Calculated properties

Crystal	Case	Functional	Remark	Electron barrier (interface that the polarization points away from) [eV]	Electron barrier (interface that the polarization points toward) [eV]	Hole barrier (interface that the polarization points away from) [eV]	Hole barrier (interface that the polarization points toward) [eV]
Rh(111)/Pca2_1-Hf0.5Zr0.5O2(111)/Rh(111) junction in short circuit	6 cation planes thick, ordered alloy, fcc Rh strained to fit the film, abrupt single-domain model, polarization counted from cubic fluorite, with 1/2 O added for each outermost cation at its top interface, polarized toward the top interface	PBEsol with a finer k-mesh on r2SCAN+rVV10 geometries	the same calculation in HSE06 missed its lab check	1.91	2.48	2.12	1.55
zero-bias junction of FE Hf0.5Zr0.5O2(001) (Pca2_1) with O-terminated IrO2(100) on both sides	8 cation planes thick, ordered alloy, rutile IrO2 strained to fit the film, abrupt single-domain model, polarization counted from cubic fluorite, with 1/2 O added for each outermost cation at its top interface, polarized toward the top interface	r2SCAN+rVV10	the same calculation in HSE06 missed its lab check; an electrode reconstructed	3.73	4.45	0.92	0.21
zero-bias junction of FE Hf0.5Zr0.5O2(001) (Pca2_1) with O-terminated RuO2(100) on both sides	10 cation planes thick, ordered alloy, rutile RuO2 strained to fit the film, abrupt single-domain model, polarization counted from cubic fluorite	PBEsol with a finer k-mesh on r2SCAN+rVV10 geometries	the same calculation in HSE06 missed its lab check; sensitive to spin	3.10	1.64	0.92	2.38
a shorted capacitor of polar (Pca21) Hf0.5Zr0.5O2 (111) between Ir(111) electrodes	6 cation planes thick, ordered alloy, fcc Ir strained to fit the film, abrupt single-domain model, polarization counted from cubic fluorite, with 1/2 H added for each outermost cation at its top interface, polarized away from the top interface	PBEsol with a finer k-mesh on r2SCAN+rVV10 geometries	the same calculation in HSE06 missed its lab check	1.88	1.97	2.13	2.04
short-circuited RuAl(110)/Hf0.5Zr0.5O2(001)/RuAl(110) capacitor with a ferroelectric Pca2_1 film	8 cation planes thick, ordered alloy, CsCl-type RuAl strained to fit the film, abrupt single-domain model, polarization counted from cubic fluorite, with 1/2 O removed and 1/2 F added for each outermost cation at its top interface, polarized away from the top interface	r2SCAN+rVV10	the same calculation in HSE06 missed its lab check	1.53	1.69	3.09	2.92
a shorted capacitor of polar (Pca21) ZrO2 (001) between Mo(110) electrodes	8 cation planes thick, bcc Mo strained to fit the film, abrupt single-domain model, polarization counted from cubic fluorite, with 1/2 H added for each outermost cation at its top interface, polarized away from the top interface	RPBE on r2SCAN+rVV10 geometries	the same calculation in HSE06 missed its lab check	1.37	1.23	2.58	2.71
NiAl(001)/PbTiO3(001)/NiAl(001) capacitor (P4mm film, Ni-terminated electrodes) under short-circuit boundary conditions	16 cation-plane slab terminated by TiO2 at the bottom and PbO at the top, NiAl electrodes (CsCl structure type) strained in-plane to the film, abrupt interfaces, single domain, P down (toward the bottom interface)	PBEsol with a finer k-mesh on r2SCAN+rVV10 geometries	the same calculation in HSE06 missed its lab check; carriers spilled into the film in r2SCAN+rVV10, so barriers and fields reflect a pinned band edge, not the interface	0.75	-0.35	0.86	1.97
metal-ferroelectric-metal stack of (001)-oriented P4mm BaTiO3 and Pt(001) electrodes at zero bias	17-cation-plane film, BaO-ended, fcc Pt epitaxially strained to the film, abrupt interfaces, one polar domain, outermost cation layer at the top interface 100 % Ca, negative bound charge at the top interface	LDA on r2SCAN+rVV10 geometries	the same calculation in HSE06 missed its lab check	0.71	0.85	1.07	0.93
a shorted capacitor of wurtzite Al0.67Sc0.33N (0001) between Ti-ended TiN(111) electrodes	8 cation planes thick, ordered alloy with zigzag chains of the rarer cation, rock-salt TiN strained to fit the film, abrupt single-domain model, with Mo in place of the metal of the electrode's first plane at its top interface, polarized away from the top interface	LDA on r2SCAN+rVV10 geometries	the same calculation in HSE06 missed its lab check; the electrode is strained by up to 5.6%; an electrode reconstructed	0.64	1.36	2.19	1.47
a shorted capacitor of wurtzite Al0.86Sc0.14N (0001) between Ni(111) electrodes	8 cation planes thick, ordered alloy with zigzag chains of the rarer cation, fcc Ni strained to fit the film, abrupt single-domain model	PBEsol with a finer k-mesh on r2SCAN+rVV10 geometries	the same calculation in HSE06 missed its lab check	1.73	1.98	1.68	1.43
tetragonal (P4mm) PbTiO3(001) sandwiched between SrO-terminated SrRuO3(001) electrodes under short-circuit conditions	17 cation layers, TiO2-terminated, cubic perovskite SrRuO3 electrodes clamped to the film's in-plane lattice, abrupt interfaces, single-domain state, Nb-terminated top interface (all outermost film cations replaced), downward polarization away from the top interface	PBEsol with a finer k-mesh on r2SCAN+rVV10 geometries	the same calculation in HSE06 missed its lab check; sensitive to the k-mesh; carriers spilled into the film in r2SCAN+rVV10, so barriers and fields reflect a pinned band edge, not the interface; electrons in the film probably pin an interface's barrier	0.33	-0.30	1.32	1.95
short-circuited Pt(111)/wurtzite Al0.67Sc0.33N(0001)/Pt(111) capacitor	thickness 8 cation planes, zigzag-ordered alloy, fcc Pt electrode strained to the film, abrupt single-domain model, Ga on every terminal cation site at the top interface, polarization oriented away from the top interface	RPBE on r2SCAN+rVV10 geometries	the same calculation in HSE06 missed its lab check	1.43	1.98	1.58	1.03
short-circuited Ru(0001)/ZrO2(111)/Ru(0001) capacitor with a polar Pca2_1 film	6 cation planes thick, hcp Ru strained to fit the film, abrupt single-domain model, polarization counted from cubic fluorite, with 1/2 N added for each outermost cation at its top interface, polarized toward the top interface	PBEsol on r2SCAN+rVV10 geometries	the same calculation in HSE06 missed its lab check	1.44	1.75	2.39	2.08
short-circuited V(111)/Hf0.5Zr0.5O2(001)/V(111) capacitor with a polar Pca2_1 film	sharp-interface monodomain model, 8 cation planes, ordered alloy supercell, V (bcc, Im-3m) strained to the film's in-plane cell, cubic fluorite reference for P	PBEsol with a finer k-mesh on r2SCAN+rVV10 geometries	the same calculation in HSE06 missed its lab check; an electrode reconstructed	0.87	1.08	3.16	2.96
a shorted capacitor of polar (Pca21) ZrO2 (001) between Ti-ended TiN(111) electrodes	8 cation planes thick, rock-salt TiN strained to fit the film, abrupt single-domain model, polarization counted from cubic fluorite, with 1/2 O removed and 1/2 F added for each outermost cation at its top interface, polarized toward the top interface	TASK on r2SCAN+rVV10 geometries	the same calculation in HSE06 missed its lab check	1.05	0.81	4.10	4.34
short-circuited Ag(111)/wurtzite Ga0.67Sc0.33N(0001)/Ag(111) capacitor	monodomain ferroelectric 8 cation layers thick, fcc Ag strained to be commensurate with it, less abundant cation ordered into zigzag chains, sharp interfaces	r2SCAN+rVV10	the same calculation in HSE06 missed its lab check	2.42	1.64	1.02	1.81
a shorted capacitor of polar (Pca21) Hf0.5Zr0.5O2 (001) between W(110) electrodes	8 cation planes thick, ordered alloy, bcc W strained to fit the film, single domain, polarization counted from cubic fluorite, with Ga in place of all the outermost cations and 1/2 O removed for each outermost cation at its top interface, polarized away from the top interface	r2SCAN+rVV10	the same calculation in HSE06 missed its lab check; an interface reacted	2.91	2.04	1.70	2.58
metal-ferroelectric-metal stack of (001)-oriented P4mm PbZr0.5Ti0.5O3 and Pd(001) electrodes at zero bias	thickness 17 cation planes, PbO termination, alloy modelled as an ordered structure, fcc Pd electrodes lattice-matched to the film, single-domain	r2SCAN+rVV10	the same calculation in HSE06 missed its lab check; an interface reacted	1.78	2.02	1.02	0.78
a shorted capacitor of tetragonal (P4mm) PbTiO3 (001) on SrO-ended SrRuO3(001) and under SrO-ended SrMoO3(001)	17 cation planes thick, ending in TiO2, cubic perovskite SrRuO3 and cubic perovskite SrMoO3 strained to fit the film, abrupt single-domain model, polarized away from the top interface, reached by spontaneous reversal from the opposite polarity	PBEsol with a finer k-mesh on r2SCAN+rVV10 geometries	the same calculation in HSE06 missed its lab check; carriers spilled into the film in r2SCAN+rVV10, so barriers and fields reflect a pinned band edge, not the interface	0.60	-0.21	1.03	1.84
a shorted capacitor of polar (Pca21) Hf0.5Zr0.5O2 (001) between Ti-ended TiN(111) electrodes	8 cation planes thick, ordered alloy, rock-salt TiN strained to fit the film, abrupt single-domain model, polarization counted from cubic fluorite, with Ta in place of all the outermost cations and 1/2 O added for each outermost cation at its top interface, polarized toward the top interface	LDA on r2SCAN+rVV10 geometries	the same calculation in HSE06 missed its lab check	0.73	0.96	3.26	3.03
shorted wurtzite-Al0.67Sc0.33N (0001) capacitor with Pt(111) as the lower and Pd(111) as the upper electrode	8 cation planes thick, ordered alloy with zigzag chains of the rarer cation, fcc Pt and fcc Pd strained to fit the film, abrupt single-domain model, polarized toward the top interface	TASK on r2SCAN+rVV10 geometries	the same calculation in HSE06 missed its lab check	2.30	2.25	1.61	1.66
a shorted capacitor of wurtzite AlN (0001) between Ru(0001) electrodes	8 cation planes thick, hcp Ru strained to fit the film, abrupt single-domain model, with 1/3 N added for each outermost cation at its top interface, polarized away from the top interface	HSE06 band edges on the r2SCAN+rVV10 line-up	this method missed its lab check	2.60	3.30	3.09	2.40
short-circuited Re(0001)/ZrO2(111)/Re(0001) capacitor with a polar Pca2_1 film	abrupt-interface single-domain slab with 6 cation planes, film lattice imposed in plane on hcp Re, zero of polarization at cubic fluorite	PBEsol with a finer k-mesh on r2SCAN+rVV10 geometries	the same calculation in HSE06 missed its lab check	1.19	1.02	2.63	2.80
short-circuited W(110)/ZrO2(001)/W(110) capacitor with a polar Pca2_1 film	8 cation planes thick, bcc W strained to fit the film, abrupt single-domain model, polarization counted from cubic fluorite, with 1 O removed for each outermost cation at its top interface, polarized away from the top interface	spin-polarized r2SCAN+rVV10 on geometries relaxed without spin	the same calculation in HSE06 missed its lab check	1.28	1.92	3.14	2.50